Calculated properties

At the ωB97X-D3(BJ) level, the reactant complex of the gas-phase ligand exchange Cu(P(CH3)3)Cp + Al(CH3)3 → Cu(P(CH3)3)(CH3) + Al(CH3)2Cp (singlet) shows a length of the Cu–C bond that is cleaved in the reaction of 2.19 Å, a Cu-C Mayer bond order (bond broken by the reaction) of 1.41, a length of the Al–C bond that is cleaved in the reaction of 1.98 Å, an Al-C Mayer bond order (bond broken by the reaction) of 1.02, a Cu–C separation for the bond created by the reaction of 3.34 Å and a Mayer bond order of the Cu–C bond formed in the reaction of 0.02.

At the rev-vdW-DF2 level, Pt(111) with adsorbed SiH shows a q_Bader(ads) of 1.43 e, a work function change upon adsorption at one adsorbate per 1.29 nm² of -0.32 eV and a maximum harmonic vibrational wavenumber of the adsorbate of 2134 cm-1.

At the r²SCAN level, an O atom (bonded to 2 In and 1 Ga; 2.79 Å from the defect) at interstitial H (charge +1; as a hydroxyl; nearest metals Zn at 2.4 Å, Ga at 2.4 Å, In at 2.4 Å, In at 2.5 Å and Zn at 2.6 Å) in amorphous In-Ga-Zn oxide (In:Ga:Zn = 5:1:3) (remark: not checked against measurements; a learned potential made the glass; without the cell's charged background, about 0.2 eV higher per unit of positive charge; with the core hole its sign may differ) shows an O 1s binding energy shift in the initial-state approximation, relative to the O mean in the pristine film of 0.06 eV and an O 1s binding energy shift without final-state effects, relative to the same atom in the absence of the defect of 0.03 eV.

According to G0W0@r²SCAN + r²SCAN+rVV10 relaxation energies, Nb on Mg's site in Mg3CdTe4 (space group P-43m) (an ordered alloy) (remark: spin-orbit coupling matters here, and is left out; less sure for a partly filled d or f shell; a charge may not be stable; an unsure finite-size correction; the host's gap may be too narrow; not converged with the cell's size; not checked against measurements) has a triple donor level (+3/+2) above Ev of 0.38 eV.

At the r²SCAN level, a Zn atom (bonded to 4 O at 1.94 to 1.97 Å) in amorphous Ga-Zn-O with Ga:Zn = 1:2 (defect-free, quenched sample 5) (remark: such values missed their lab check; a learned potential made the glass) shows a zinc-67 quadrupolar coupling C_Q of -19.3 MHz and an asymmetry parameter of the nuclear quadrupole interaction of 0.86.

At the HSE06 ΔSCF on r²SCAN+rVV10 geometries level, an O atom (in C3H7O; bonded to C, and to Si of the surface) of reacted AlMe2(OiPr) (split into Al (on N), 2 × CH3 (on Si) and C3H7O (on Si)) on bare β-Si3N4(0001) (coverage 0.67 per nm²) (remark: its lab check passed, but had no case like this; the surface is metastable, as it has a lower form; other products may be lower) shows an O 1s binding energy (referenced to the vacuum level of the adsorbate-free surface, calibrated to one measured line) of 537.38 eV.

At the optB86b-vdW on r²SCAN geometries level, interstitial Mo (Mo_i) diffusion in Ta2N (space group P-31m) (remark: not checked against measurements) shows a migration energy in the (001) plane of 1.86 eV and a barrier to long-range 3D migration of 2.06 eV.

According to LAK on r²SCAN geometries, an O atom (of a hydroxyl; neighbours In at 2.01 Å (which has 5 O), In at 2.16 Å (6 O), In at 2.49 Å (5 O); H at 1.043 Å; 1.04 Å from the defect) at interstitial H (charge +1; as a hydroxyl; nearest metals In at 2.5 Å, In at 2.6 Å, In at 2.6 Å, In at 2.7 Å and In at 3.2 Å) in amorphous In-Ga-Zn oxide (In:Ga:Zn = 10:1:1) (remark: such values missed their lab check; a learned potential made the glass; the sign means little, as η is near 1) has a ¹⁷O quadrupole coupling C_Q (eQV_zz/h) of -3.58 MHz and an asymmetry parameter of the nuclear quadrupole interaction of 0.80.

At the r²SCAN-D4//ωB97X-D3(BJ) level, the gas-phase dissociative ionization e⁻ + LaCp2H → LaCp2 + H⁺ + 2 e⁻ (remark: not checked against measurements) shows a minimum energy thermochemically required for the reaction at 0 K of 16.37 eV.

At the rev-vdW-DF2//r²SCAN+rVV10 level, the reaction Ni* + 2 HCl(g) + pyridine(g) → Ni vacancy holding 2 H + NiCl2(py)(g) (py = pyridine) at a top Ni atom (originally bonded to 5 O) on bare NiO(100) (1.38 nm² cell) (remark: not checked against measurements) shows an overall reaction energy per atom removed of -1.01 eV.

According to G0W0@ωB97X-D3(BJ)//ωB97X-D3(BJ), gaseous Ta(OMe) (name: methoxotantalum) (remark: not checked against measurements) has an ionisation energy of occupied level 1, counted from the highest, degenerate levels grouped of 6.4 eV, an ionisation energy of occupied level 2, counted from the highest, degenerate levels grouped of 6.6 eV, an ionisation energy of occupied level 3, counted from the highest, degenerate levels grouped of 7.6 eV, an ionisation energy of occupied level 4, counted from the highest, degenerate levels grouped of 12.1 eV, an ionisation energy of occupied level 5, counted from the highest, degenerate levels grouped of 16.3 eV and an ionisation energy of occupied level 6, counted from the highest, degenerate levels grouped of 16.6 eV.

According to PBEsol on HSE06 geometries, an N vacancy (charge +1; 1.6 Å into the amorphous Si4O5N2 from the interface; nearest its centre are Si at 1.5 Å, Si at 1.6 Å and N at 2.5 Å) in a stack of Si4O5N2 on Si(001) (remark: atoms' shifts narrowly missed their lab check; one small model of the interface) has a defect-induced ΔEB(O 1s) (initial state, one atom 3.1 Å from the defect center, lower of 2 distinct values there) of 0.64 eV, a defect-induced O 1s core-level binding energy shift (initial-state approximation, single atom at 3.1 Å from the defect centre, higher-valued of 2 groups there) of 0.78 eV, an initial-state Si 2p binding energy shift due to the defect, for a single atom 3.5 Å from the defect centre of 0.51 eV and an initial-state Si 2p binding energy shift due to the defect, for a single atom 3.6 Å from the defect centre of 0.14 eV.

At the r²SCAN+rVV10 level, a wurtzite AlN(0001) film sandwiched between two Pt(111) electrodes under short-circuit boundary conditions (8 cation planes thick, fcc Pt strained to fit the film, abrupt single-domain model, with 1/3 N removed and 1/3 O added for each outermost cation at its top interface, polarized away from the top interface) (remark: not checked against measurements; an electrode reconstructed; an electrode reconstructed in the reference capacitor) shows a top-interface n-type SBH change from its stoichiometric value of -0.10 eV.

According to optB88-vdW//rev-vdW-DF2, the reaction NiCl2* + Al* → AlCl* + NiCl* on Al/Ni-terminated NiAl(110) precovered with 12.8 Al per nm² (0.94 nm² cell) (remark: the same calculation in rev-vdW-DF2 missed its lab check on clean surfaces' barriers; it may split as it lands; the surface itself rearranges; the barrier may be too low, as DFT didn't follow the whole path; a lower minimum lies just before the saddle; DFT didn't follow the whole path; the top lies below the separated reactants or products) has a reaction barrier referenced to the separately adsorbed reactants of -0.11 eV.

At the HSE06 on r²SCAN geometries level, substitutional Sn on the Si site at the core of a vacancy-type Frank partial in Si (space group Fd-3m) (Burgers vector 1/3⟨111⟩, line along ⟨110⟩, fault plane (111), core structure: 5/7 ring, with every atom fourfold, one defect per 15.4 Å of line) (remark: the same calculation in r2SCAN missed its lab check) shows an Eb to the dislocation (Eb > 0 attractive), EF − E_VBM = 0.17 eV of 0.70 eV and an Eb to the dislocation (Eb > 0 attractive), EF − E_VBM = 0.92 eV of 0.70 eV.

At the ωB97M-V/C-PCM//B3LYP-D4 level, the splitting of Sn(OH)3-OSn(OH)3 (SnO2 model cluster) at the Sn–O bond by H2O2 (its O–O bond remaining unbroken) under aqueous conditions (3 further explicit waters, etchant at 1 mol/L, a path on which the metal first binds the new group) (remark: this method missed its lab check; the change with temperature is unreliable; the metal has fewer neighbors than in many solids, so may react far more easily than its film; the metal may hold too few waters; ωB97M-V's barriers on metals are below measured ones; forms with a further bridge, which can be much lower, were left out) shows a log10 of the per-bond transition state theory rate in s⁻¹ at 80 °C in 1 M etchant of 6.9.

According to binary-encounter-Bethe (BEB) theory on G0W0 levels//ωB97X-D3(BJ), gaseous Pt(OAc)2 (name: bis(acetato)platinum) (remark: not checked against measurements) has a maximum total electron-impact ionization cross section of 22.7 Å² and an electron energy at the ionization cross section maximum of 84 eV.

At the r²SCAN+rVV10 level, Sb on Ge's site in Ge4Se3S (space group P-1) (an ordered alloy, on the 2i site with 1 S + 2 Se neighbours at a mean 2.53 Å) shows a QTAIM charge of the Sb atom with the defect in the +1 charge state of 1.05 e and a QTAIM charge of the Sb atom with the defect in the -1 charge state of 0.52 e.

At the transition-state theory on RPBE//r²SCAN+rVV10 level, the reaction PH2C(CH3)3(g) → PHC(CH3)3* + H* (dissociative adsorption; PHC(CH3)3 goes to the Ga atom and H to the Sb atom) at two bonded surface atoms (bare Ga and bare Sb) on clean GaSb(110) surface (1.58 nm² cell) (remark: r2SCAN+rVV10 missed its lab check on barriers) shows a lg(k/s⁻¹), adsorbed state → TS, at 400 °C of 2.6.

At the ωB97M-V/SMD//B3LYP-D4 level, NH3-promoted Si–N hydrolysis of the silicon nitride model cluster Si(NHSiH3)(NH2)2-NHSiH3 in water (3 further explicit waters, etchant at 1 mol/L, associative path) (remark: this method missed its lab check) shows a free energy of the product complex with respect to the isolated reactants at 25 °C of -24.5 kJ mol⁻¹.

According to PBEsol ΔSCF on HSE06 geometries, a Si atom (bonded to 2 O at 1.70 to 1.72 Å and 2 Si at 2.34 to 2.36 Å; 4.4 Å from the defect's centre; 0.6 Å into the Si from the interface) at interstitial H (charge +1; 1.5 Å into the amorphous Al2O3 from the interface) in a stack of Al2O3/Si(001) interface (remark: atoms' shifts narrowly missed their lab check; one small model of the interface; the frozen core made Si's shifts 12% too large in test molecules) has a Si 2p CLS vs. the average BE inside defect-free Si of 2.17 eV, a Si 2p initial-state shift with respect to the average binding energy in the interior of the silicon without the defect of 1.74 eV and a Si 2p XPS shift, screening part (ref. average peak position inside defect-free silicon) of 0.43 eV.

At the r²SCAN on HSE06 geometries level, C on O's site next to Si on Zr's site in monoclinic ZrO2 (space group P21/c) (charge +1, spin 1/2, on the O site with 4 Zr at a mean 2.21 Å, about C1 symmetry, nucleus: Zr with 7 O at 2.02 to 2.31 Å, 3.21 Å from the atom with the most spin) (remark: this charge is never the stable one; the isotropic part lacks core polarization; in a test radical the isotropic part was over 25% off the all-electron value) shows a ⁹¹Zr anisotropic hyperfine coupling constant b (A∥ = a + 2b) of -1.27 MHz.

At the detailed balance with unit sticking on optB88-vdW//rev-vdW-DF2 level, Hhfac adsorbed on Ir(100) (Hhfac: hexafluoroacetylacetone (enol)) (remark: the same calculation in rev-vdW-DF2 missed its lab check on binding energies) shows a log10(k_des/s⁻¹) at 200 °C of -6.0, a log10(k_des/s⁻¹) at 300 °C of -1.5 and a log10(k_des/s⁻¹) at 400 °C of 1.6.

At the RPBE//rev-vdW-DF2 level, the reaction SiF3I* → SiF2I* + F* on Ni/Si-terminated NiSi(010) (axes b < a < c) (remark: not checked against measurements) shows a ΔE of reaction with adsorbates at infinite separation of -0.76 eV.

According to rev-vdW-DF2, Co(CH2CHCH2)(CO)3 on the Co/Si-terminated (100) surface of CoSi at an initial I coverage of 5.1 atoms nm⁻² (1.56 nm² cell) (remark: this method missed its lab check on clean surfaces; an adsorbed state may be short-lived; it binds differently on the clean surface) has a change in adsorption energy relative to the clean surface (positive = weaker binding) of 1.63 eV.

According to r²SCAN, an O atom (neighbours Ga at 1.82 Å (which has 4 O), Ga at 1.94 Å (4 O), Zn at 2.02 Å (5 O); 3.71 Å from the defect) at interstitial H (charge -1; as H on metal; nearest metals Zn at 1.6 Å, Ga at 1.8 Å, Ga at 2.9 Å, Zn at 3.1 Å and Zn at 3.2 Å) in amorphous Ga-Zn-O with Ga:Zn = 2:1 (remark: not checked against measurements; a learned potential made the glass; usually not the lowest form at this charge; without the cell's charged background, about 0.2 eV higher per unit of positive charge; with the core hole its sign may differ) has an O 1s binding energy shift in the initial-state approximation, relative to the O mean in the pristine film of -0.57 eV and an O 1s binding energy shift without final-state effects, relative to the same atom in the absence of the defect of -0.58 eV.

At the r²SCAN on HSE06 geometries level, F_i–Nb_Hf in monoclinic HfO2 (space group P2_1/c) (charge -1, spin 1/2, about C1 symmetry, nucleus: O with 3 Hf at 2.16 to 2.28 Å and 1 Nb at 2.18 Å, 2.18 Å from the atom with the most spin) (remark: in a test radical the isotropic part was over 25% off the all-electron value) shows a ¹⁷O hyperfine coupling (Axx + Ayy + Azz)/3 of -3.01 MHz and an A_dip(¹⁷O) (A∥ = A_iso + 2A_dip) of -4.25 MHz.

At the r²SCAN level, W(Sn) Σ3 (111)/[1-10] symmetric tilt grain boundary, bcc W host with Sn at the boundary (one solute atom per 0.70 nm²) (remark: not checked against measurements) shows a segregation energy to the free surface, referenced to a substitutional solute in bulk W, without solute migration to another surface site after cleavage (negative favours segregation) of -3.49 eV.

At the DD-PBE0 on HSE06 geometries level, Li_Mg–B_Mg in MgO (charge -1, spin 1/2, about Cs symmetry, nucleus: Mg with 6 O at 2.04 to 2.14 Å and 1 B at 2.51 Å, 2.51 Å from the atom with the most spin, mean of 2 alike) shows a CQ(²⁵Mg) of -1.69 MHz and a spin-up minus spin-down electron count in the atom's Voronoi cell of 0.005 electrons.

According to DD-PBE0 on HSE06 geometries, Hf_Ge–Al_Ge in quartz-type GeO2 (charge 0, spin 1/2, about C1 symmetry, nucleus: Al with 4 O at 1.71 to 1.81 Å, part of the defect, 1.81 Å from the atom with the most spin) (remark: HSE06, which gave the structure, may spread the hole too far; the isotropic part lacks core polarization) has a ²⁷Al isotropic hyperfine coupling constant of -29.8 MHz and a ²⁷Al dipolar hyperfine coupling b (A∥ = a_iso + 2b) of 0.92 MHz.

According to PW6B95-D3(BJ)//ωB97X-D3(BJ), the gas-phase formation of SiBrCl3 and HCl from SiCl4 and HBr by protonolysis (remark: the same calculation in ωB97M-V missed its lab check on activation energies) has a 298 K activation enthalpy for the singlet channel measured from the separated-reactant asymptote of 162.3 kJ mol⁻¹.

At the RPBE level, an isolated Ga adatom on Hf(0001) (remark: the same calculation in r2SCAN+rVV10 missed its lab check on barriers; the slab's magnetism may be an artefact) shows an adatom migration barrier for hopping in the most favourable direction of 0.222 eV.